Relaxed structures from a DFT study of Cl on Te's site at the Zn core of the 30° Shockley partial in ZnTe (F-43m)

They can include metastable forms and reference structures, such as a clean host or a free molecule. Learned potentials proposed many of the starting structures, and made any amorphous part.

The defect in the dipole's cell (ClTe287Zn288, charge -2, net moment 1 μB), relaxed in r2SCAN:
576
Lattice="23.1802 -21.2111 1.0321 21.8721 21.2111 -1.1864 0 0 17.2967" pbc="T T T"
Zn 14.375 11.028 -0.474
Zn 29.395 11.066 -0.523
Te 14.392 13.698 -0.487
Te 29.389 13.691 -0.486
Te 16.93 6.588 -0.398
Te 24.462 6.613 -0.357
Zn 19.427 7.472 -0.359
Zn 26.947 7.508 -0.425
Te 19.411 10.125 -0.388
Te 26.913 10.149 -0.433
Zn 21.909 11.014 -0.381
Te 21.919 13.663 -0.352
Zn 16.908 14.543 -0.371
Zn 24.418 14.561 -0.382
Zn 24.541 3.968 -0.285
Te 24.456 17.205 -0.304
Zn 19.488 18.087 -0.256
Zn 22.243 0.435 -0.084
Zn 14.735 0.346 -0.005
Zn 19.901 -3.095 0.101
Zn 27.444 -3.095 0.113
Te 17.426 -3.98 0.169
Te 32.583 -3.892 0.212
Zn 32.57 -6.57 0.334
Te 15.005 -7.512 0.359
Zn 12.47 -3.078 0.355
Zn 10.013 -6.628 0.596
Te 9.997 -4.022 0.646
Zn 35.14 -3.135 0.576
Te 40.151 -4.011 0.741
Zn 5.087 -3.092 0.817
Te 42.843 -0.465 0.934
Te 5.18 -0.443 0.938
Te 35.388 -0.43 0.956
Zn 2.734 0.456 1.043
Zn 40.388 0.453 1.009
Te 40.567 3.102 1.218
Zn 5.515 3.975 1.283
Zn 35.683 4.138 1.406
Te 35.669 6.746 1.439
Zn 33.184 0.75 1.502
Zn 8.108 7.473 1.478
Te 10.69 2.975 1.565
Te 33.183 3.306 1.601
Zn 30.669 7.569 1.605
Te 30.651 10.195 1.625
Zn 13.173 3.904 1.715
Te 13.153 6.577 1.663
Te 28.204 6.632 1.736
Zn 15.652 7.467 1.745
Te 15.643 10.132 1.7
Zn 25.66 11.032 1.736
Zn 28.154 14.579 1.692
Zn 28.263 3.991 1.783
Te 20.705 6.604 1.812
Zn 23.196 7.49 1.801
Te 23.168 10.137 1.779
Zn 18.148 11.005 1.768
Te 18.167 13.66 1.789
Te 25.66 13.673 1.769
Zn 20.671 14.544 1.815
Te 18.29 3.071 1.869
Te 25.801 3.082 1.888
Zn 20.775 3.955 1.891
Te 20.723 17.195 1.896
Zn 23.229 18.1 1.873
Zn 11.17 0.303 1.984
Zn 26.004 0.44 2.04
Te 23.525 -0.449 2.086
Te 30.983 -0.439 2.055
Zn 18.502 0.429 2.088
Te 16.052 -0.47 2.164
Te 26.153 -18.104 2.295
Zn 21.194 -17.209 2.336
Te 21.176 -3.973 2.271
Te 28.746 -3.961 2.308
Zn 16.164 -3.105 2.335
Zn 23.664 -3.095 2.25
Zn 31.269 -3.106 2.337
Te 21.257 -14.561 2.405
Te 28.755 -14.575 2.405
Zn 23.762 -13.678 2.381
Te 23.78 -11.026 2.399
Zn 18.782 -10.133 2.442
Zn 26.287 -10.149 2.412
Te 18.751 -7.496 2.414
Te 26.275 -7.494 2.371
Zn 21.241 -6.616 2.361
Zn 28.785 -6.624 2.412
Zn 16.304 -13.638 2.501
Te 31.302 -11.063 2.495
Te 16.288 -11.009 2.527
Te 33.82 -7.498 2.53
Zn 13.751 -6.646 2.536
Te 13.712 -4.029 2.485
Zn 33.809 -10.176 2.593
Zn 11.277 -10.146 2.69
Te 11.263 -7.526 2.73
Zn 36.34 -6.649 2.719
Te 36.381 -3.979 2.785
Zn 8.804 -3.1 2.852
Zn 38.917 -3.127 2.912
Te 6.303 -4.001 2.953
Te 8.86 -0.475 3.087
Te 39.089 -0.461 3.139
Zn 6.438 0.48 3.093
Zn 44.077 0.45 3.11
Te 1.482 -0.454 3.193
Zn 36.643 0.496 3.174
Te 6.775 3.108 3.449
Zn 39.347 4.01 3.39
Te 36.847 3.124 3.514
Zn 9.366 3.922 3.639
Zn 34.419 7.587 3.627
Te 9.353 6.591 3.666
Te 11.879 10.126 3.747
Zn 31.898 4.116 3.79
Te 31.921 6.728 3.768
Zn 11.874 7.446 3.807
Zn 29.396 11.061 3.802
Te 29.389 13.688 3.84
Te 14.511 3.05 3.932
Te 16.935 6.594 3.923
Zn 26.943 7.511 3.903
Te 19.412 10.127 3.934
Te 26.912 10.15 3.891
Zn 14.385 11.003 3.858
Zn 21.911 11.013 3.944
Te 14.407 13.668 3.86
Zn 24.419 14.56 3.942
Te 29.494 3.115 3.975
Zn 17 3.939 4.013
Zn 24.533 3.968 4.041
Te 24.46 6.613 3.965
Zn 19.432 7.475 3.967
Te 21.92 13.662 3.97
Zn 16.919 14.538 3.954
Te 24.457 17.204 4.017
Te 22.056 3.078 4.068
Zn 19.49 18.087 4.07
Te 27.245 -0.454 4.239
Zn 22.247 0.436 4.228
Zn 29.691 0.488 4.195
Te 12.356 -0.497 4.312
Te 19.78 -0.454 4.26
Zn 14.79 0.423 4.316
Te 24.943 -3.974 4.428
Zn 19.902 -3.096 4.423
Zn 27.446 -3.104 4.447
Te 22.408 -18.11 4.49
Zn 24.925 -17.216 4.468
Te 25 -14.563 4.541
Te 22.502 -7.5 4.526
Zn 25.001 -6.625 4.522
Te 17.432 -3.988 4.496
Te 17.517 -14.56 4.647
Zn 20.016 -13.675 4.575
Zn 27.52 -13.693 4.571
Te 20.024 -11.03 4.597
Te 27.54 -11.032 4.581
Zn 22.523 -10.148 4.56
Te 30.059 -7.499 4.595
Zn 17.488 -6.623 4.58
Te 32.579 -3.915 4.571
Zn 12.453 -3.106 4.638
Zn 30.059 -10.172 4.652
Zn 15.031 -10.146 4.703
Te 15.008 -7.521 4.689
Zn 32.571 -6.601 4.674
Te 12.531 -11.003 4.842
Zn 10.017 -6.647 4.916
Te 10 -4.033 4.985
Zn 35.117 -3.131 4.96
Te 40.155 -4.016 5.074
Zn 5.088 -3.095 5.135
Te 5.186 -0.447 5.247
Te 35.367 -0.454 5.331
Te 42.805 -0.464 5.251
Zn 40.336 0.445 5.33
Zn 10.044 0.302 5.409
Zn 2.74 0.455 5.362
Te 40.54 3.092 5.541
Zn 5.531 3.968 5.625
Zn 35.68 4.074 5.71
Te 10.586 2.965 5.807
Te 35.668 6.695 5.759
Zn 8.116 7.451 5.838
Zn 33.162 0.723 5.895
Te 33.17 3.283 5.943
Zn 13.137 3.817 6.048
Te 13.127 6.519 5.989
Zn 30.663 7.569 5.956
Te 15.642 10.092 6.024
Te 30.649 10.195 5.954
Zn 28.144 14.571 6.018
Zn 28.242 4.001 6.145
Te 20.707 6.603 6.138
Te 28.195 6.639 6.066
Zn 15.63 7.426 6.071
Zn 23.199 7.486 6.13
Te 23.165 10.132 6.105
Zn 18.143 10.99 6.093
Zn 25.658 11.025 6.064
Te 18.169 13.648 6.114
Te 25.653 13.665 6.094
Zn 20.672 14.541 6.138
Te 18.299 3.072 6.201
Te 25.785 3.081 6.215
Zn 20.784 3.953 6.222
Te 20.726 17.192 6.219
Zn 23.233 18.099 6.196
Te 23.495 -0.457 6.41
Te 30.949 -0.452 6.39
Zn 18.512 0.427 6.407
Zn 25.963 0.438 6.383
Te 16.06 -0.463 6.481
Te 26.163 -18.107 6.622
Te 21.165 -3.981 6.594
Te 28.733 -3.969 6.639
Zn 16.153 -3.104 6.646
Zn 23.65 -3.102 6.569
Zn 21.171 -17.218 6.659
Te 21.245 -14.57 6.729
Te 28.759 -14.583 6.738
Zn 23.751 -13.684 6.704
Te 23.771 -11.032 6.722
Zn 26.279 -10.155 6.736
Te 18.744 -7.507 6.74
Te 26.267 -7.5 6.694
Zn 21.233 -6.625 6.683
Zn 28.777 -6.631 6.742
Zn 31.257 -3.121 6.701
Zn 16.294 -13.66 6.827
Te 31.302 -11.08 6.833
Zn 18.774 -10.145 6.766
Te 13.698 -4.012 6.802
Te 16.282 -11.028 6.852
Zn 33.806 -10.183 6.925
Te 33.817 -7.508 6.866
Zn 13.748 -6.629 6.853
Zn 11.273 -10.139 7.024
Te 11.262 -7.519 7.061
Zn 36.337 -6.662 7.055
Te 36.38 -3.998 7.129
Zn 8.763 -3.065 7.156
Zn 38.908 -3.131 7.245
Te 6.284 -4.014 7.277
Zn 6.477 0.389 7.414
Zn 44.064 0.443 7.424
Te 1.478 -0.454 7.51
Te 8.872 -0.511 7.546
Te 39.066 -0.47 7.472
Zn 36.608 0.471 7.604
Zn 39.317 3.993 7.721
Te 6.761 3.052 7.786
Te 36.822 3.112 7.854
Zn 34.414 7.561 7.948
Zn 9.352 3.787 7.984
Te 9.361 6.505 8.007
Te 31.92 6.701 8.097
Zn 11.861 7.426 8.125
Te 11.874 10.103 8.068
Zn 29.393 11.062 8.131
Zn 31.914 4.076 8.182
Zn 26.944 7.506 8.243
Te 26.91 10.147 8.22
Zn 14.385 10.976 8.175
Te 14.416 13.632 8.173
Te 29.388 13.688 8.163
Te 14.495 3.011 8.261
Te 29.486 3.107 8.301
Zn 16.973 3.927 8.332
Te 16.93 6.586 8.251
Te 24.461 6.609 8.296
Zn 19.427 7.47 8.29
Te 19.409 10.123 8.261
Zn 21.907 11.012 8.269
Te 21.918 13.661 8.296
Zn 16.916 14.53 8.276
Zn 24.416 14.559 8.267
Te 24.455 17.203 8.344
Te 22.061 3.075 8.4
Zn 24.541 3.962 8.384
Zn 19.487 18.082 8.392
Te 12.34 -0.55 8.507
Zn 29.666 0.478 8.543
Te 19.774 -0.455 8.591
Te 27.214 -0.462 8.556
Zn 14.738 0.345 8.645
Zn 22.244 0.431 8.569
Te 24.913 -3.987 8.746
Zn 19.897 -3.098 8.748
Te 22.398 -18.117 8.808
Zn 24.916 -17.222 8.786
Te 22.489 -7.511 8.849
Zn 24.986 -6.635 8.844
Te 17.423 -3.985 8.816
Zn 27.406 -3.11 8.767
Te 24.99 -14.568 8.862
Zn 20.005 -13.685 8.901
Zn 27.508 -13.693 8.892
Te 20.016 -11.04 8.921
Te 27.533 -11.034 8.903
Zn 22.513 -10.158 8.884
Te 30.055 -7.495 8.919
Zn 17.482 -6.622 8.904
Te 32.586 -3.904 8.907
Te 17.509 -14.574 8.974
Zn 30.051 -10.162 8.973
Zn 15.026 -10.149 9.025
Te 15.002 -7.52 9.008
Zn 32.566 -6.58 9.005
Zn 12.47 -3.079 9.005
Te 12.531 -11.022 9.161
Zn 10.011 -6.628 9.246
Te 9.997 -4.022 9.296
Zn 35.158 -3.1 9.321
Te 40.156 -4.026 9.398
Zn 5.085 -3.094 9.464
Te 42.805 -0.468 9.573
Te 5.177 -0.445 9.584
Te 35.297 -0.449 9.721
Zn 40.329 0.427 9.656
Zn 2.729 0.452 9.686
Te 40.536 3.079 9.862
Zn 5.513 3.969 9.931
Zn 35.59 4.056 10.043
Te 35.659 6.684 10.084
Zn 8.104 7.464 10.126
Te 10.689 2.973 10.214
Te 33.154 3.154 10.273
Te 13.152 6.573 10.315
Zn 30.668 7.564 10.277
Te 30.65 10.191 10.275
Zn 28.152 14.579 10.34
Zn 13.173 3.901 10.364
Te 28.204 6.622 10.395
Zn 15.652 7.46 10.4
Te 15.644 10.121 10.362
Te 23.165 10.135 10.429
Zn 18.146 11.002 10.419
Zn 25.658 11.032 10.388
Te 18.167 13.656 10.443
Te 25.658 13.673 10.418
Te 18.29 3.071 10.521
Zn 20.776 3.952 10.545
Zn 28.279 3.975 10.5
Te 20.704 6.603 10.462
Zn 23.196 7.488 10.455
Zn 20.67 14.544 10.464
Te 20.722 17.195 10.545
Zn 23.227 18.1 10.52
Zn 11.17 0.302 10.631
Te 25.806 3.075 10.551
Te 23.515 -0.456 10.746
Te 30.911 -0.466 10.664
Zn 18.505 0.428 10.74
Zn 25.994 0.431 10.731
Te 16.054 -0.471 10.814
Te 26.15 -18.11 10.943
Te 21.166 -3.982 10.919
Te 28.67 -3.999 10.944
Zn 23.653 -3.101 10.901
Zn 21.164 -17.225 10.981
Zn 23.745 -13.693 11.028
Te 23.761 -11.043 11.046
Te 26.244 -7.519 11.016
Zn 21.232 -6.626 11.009
Zn 16.165 -3.106 10.984
Zn 31.161 -3.096 10.984
Te 21.239 -14.577 11.052
Te 28.75 -14.583 11.053
Zn 16.278 -13.666 11.149
Te 31.295 -11.078 11.145
Zn 26.267 -10.169 11.059
Zn 18.77 -10.148 11.089
Te 18.743 -7.508 11.061
Zn 28.75 -6.65 11.061
Te 13.713 -4.03 11.134
Te 16.279 -11.031 11.173
Zn 33.803 -10.185 11.241
Te 33.815 -7.519 11.184
Zn 13.75 -6.647 11.185
Zn 33.279 0.602 11.192
Zn 11.274 -10.148 11.34
Te 11.262 -7.527 11.378
Zn 36.344 -6.682 11.36
Te 36.385 -4.048 11.449
Zn 8.803 -3.099 11.501
Te 6.302 -4.001 11.601
Zn 38.886 -3.166 11.569
Te 8.859 -0.475 11.734
Zn 44.065 0.444 11.742
Zn 6.436 0.479 11.739
Te 1.475 -0.455 11.835
Te 39.103 -0.498 11.825
Zn 36.685 0.491 11.801
Zn 39.315 3.997 12.034
Te 6.775 3.107 12.097
Te 36.824 3.116 12.162
Zn 9.366 3.922 12.288
Te 9.352 6.59 12.315
Zn 34.41 7.576 12.259
Te 31.924 6.713 12.421
Te 11.877 10.127 12.397
Zn 29.395 11.064 12.45
Zn 31.998 4.09 12.461
Zn 11.872 7.449 12.457
Te 26.912 10.15 12.541
Zn 14.382 11.013 12.517
Te 14.403 13.673 12.522
Te 29.389 13.691 12.487
Te 14.51 3.051 12.582
Te 29.556 3.071 12.632
Te 16.934 6.596 12.58
Te 24.463 6.611 12.617
Zn 19.431 7.476 12.617
Zn 26.947 7.509 12.557
Te 19.41 10.128 12.586
Zn 21.909 11.015 12.593
Te 21.918 13.664 12.62
Zn 16.912 14.539 12.607
Zn 24.417 14.562 12.591
Te 22.06 3.077 12.722
Zn 16.999 3.941 12.665
Zn 24.54 3.963 12.7
Te 24.455 17.206 12.665
Zn 19.485 18.085 12.72
Te 19.782 -0.455 12.914
Te 27.262 -0.454 12.913
Zn 22.25 0.433 12.891
Zn 29.763 0.396 12.88
Te 12.355 -0.497 12.96
Zn 14.79 0.424 12.964
Te 22.398 -18.116 13.13
Zn 24.915 -17.224 13.112
Te 17.434 -3.989 13.146
Te 24.925 -3.981 13.078
Zn 19.905 -3.097 13.075
Zn 27.423 -3.099 13.097
Te 24.989 -14.574 13.186
Zn 20.006 -13.682 13.223
Zn 27.508 -13.708 13.218
Te 27.519 -11.053 13.228
Te 20.017 -11.036 13.245
Zn 22.514 -10.154 13.209
Te 22.492 -7.507 13.175
Te 30.016 -7.54 13.237
Zn 17.488 -6.624 13.228
Zn 24.99 -6.629 13.171
Te 32.466 -3.97 13.156
Te 17.51 -14.57 13.293
Zn 30.036 -10.198 13.299
Zn 15.03 -10.148 13.347
Te 15.009 -7.522 13.336
Zn 32.512 -6.613 13.304
Zn 12.453 -3.106 13.286
Zn 34.933 -2.827 13.398
Te 12.534 -11.01 13.483
Zn 10.017 -6.646 13.563
Te 10 -4.032 13.633
Zn 33.43 0.598 13.55
Te 40.154 -4.018 13.733
Zn 5.086 -3.094 13.782
Te 42.829 -0.465 13.901
Te 5.185 -0.445 13.892
Zn 2.737 0.456 14.003
Zn 40.371 0.456 13.98
Zn 10.044 0.303 14.056
Te 40.546 3.105 14.182
Cl 35.833 0.056 14.251
Zn 5.531 3.969 14.272
Zn 35.617 4.09 14.342
Te 35.674 6.713 14.395
Te 10.586 2.967 14.456
Zn 8.118 7.457 14.486
Te 33.213 3.146 14.587
Te 13.127 6.525 14.639
Zn 30.667 7.576 14.583
Te 30.651 10.202 14.599
Zn 13.136 3.822 14.697
Te 28.206 6.627 14.711
Zn 15.627 7.438 14.725
Te 15.637 10.108 14.685
Zn 18.141 10.996 14.744
Zn 25.658 11.028 14.71
Te 25.653 13.668 14.741
Zn 28.144 14.574 14.666
Te 18.298 3.072 14.85
Zn 28.283 3.979 14.754
Te 20.707 6.604 14.786
Zn 23.198 7.489 14.775
Te 23.166 10.135 14.752
Te 18.166 13.652 14.768
Zn 20.669 14.543 14.789
Zn 23.233 18.101 14.845
Te 25.809 3.081 14.866
Zn 20.782 3.955 14.868
Te 20.726 17.195 14.869
Te 31.215 -0.39 15.008
Zn 25.987 0.436 15.039
Te 16.059 -0.463 15.129
Te 23.512 -0.453 15.071
Zn 18.51 0.428 15.056
Te 21.173 -3.977 15.248
Zn 23.659 -3.097 15.226
Te 26.162 -18.106 15.266
Zn 21.174 -17.213 15.302
Te 26.265 -7.498 15.342
Zn 21.238 -6.62 15.334
Te 28.73 -3.962 15.278
Zn 16.155 -3.103 15.295
Zn 31.225 -3.025 15.261
Te 21.249 -14.565 15.375
Te 28.76 -14.581 15.385
Zn 23.754 -13.681 15.351
Te 23.771 -11.03 15.37
Zn 26.277 -10.152 15.382
Zn 18.778 -10.138 15.413
Te 18.749 -7.5 15.389
Zn 28.774 -6.619 15.378
Te 13.7 -4.01 15.45
Zn 16.296 -13.65 15.468
Te 31.306 -11.074 15.479
Te 16.288 -11.018 15.498
Te 33.819 -7.48 15.493
Zn 13.749 -6.627 15.499
Zn 33.808 -10.153 15.567
Zn 11.276 -10.139 15.662
Te 11.264 -7.518 15.707
Zn 36.321 -6.536 15.672
Te 36.333 -3.868 15.65
Zn 8.763 -3.063 15.803
Te 6.284 -4.012 15.925
Zn 38.865 -3.13 15.89
Te 39.147 -0.459 16.14
Zn 6.476 0.392 16.061
Zn 44.082 0.45 16.071
Te 1.492 -0.453 16.159
Te 8.87 -0.509 16.193
Zn 36.812 0.684 16.303
Te 6.761 3.056 16.434
Zn 39.388 4.058 16.372
Te 36.879 3.269 16.51
Zn 9.353 3.793 16.633
Zn 34.42 7.578 16.571
Zn 31.946 4.093 16.682
Te 9.363 6.513 16.656
Te 31.929 6.715 16.729
Te 11.875 10.124 16.713
Zn 11.862 7.441 16.773
Te 14.493 3.013 16.909
Te 29.528 3.101 16.935
Te 22.062 3.078 17.045
Zn 16.971 3.929 16.978
Zn 29.776 0.455 17.056
Te 12.338 -0.549 17.155
Te 19.774 -0.452 17.239
Te 27.294 -0.446 17.202
Zn 24.922 -17.216 17.432
Te 24.944 -3.97 17.403
Te 22.405 -18.109 17.453
Te 24.997 -14.562 17.509
Zn 20.035 -13.655 17.549
Zn 27.514 -13.686 17.538
Te 27.539 -11.026 17.55
Zn 22.53 -10.14 17.534
Te 22.505 -7.494 17.5
Zn 25.004 -6.619 17.495
Te 17.539 -14.522 17.621
Te 20.033 -11.015 17.571
Zn 30.055 -10.152 17.615
Te 30.06 -7.484 17.56
Zn 17.486 -6.616 17.552
Zn 15.031 -10.14 17.669
Te 12.536 -11.008 17.806
